Nb in place of one Ru atom 0.3 Å below the Ru(10-11) surface; rev-vdW-DF2; vertical position of Nb above the clean surface's outermost atoms: -0.13 Å; off-site relaxation distance of niobium: 0.19 Å; shortest d(Nb–Ru): 2.62 Å; Nb Bader charge: 1.06 e; maximum displacement of the host atoms: 0.05 Å
Nb substituting for one Ni atom at a depth of 0.2 Å in Al/Ni-terminated NiAl(110); rev-vdW-DF2; vertical position of Nb above the clean surface's outermost atoms: 0.23 Å; off-site relaxation distance of niobium: 0.43 Å; shortest d(Nb–Al): 2.63 Å; shortest d(Nb–Ni): 2.90 Å; Nb Bader charge: -0.41 e; maximum displacement of the host atoms: 0.16 Å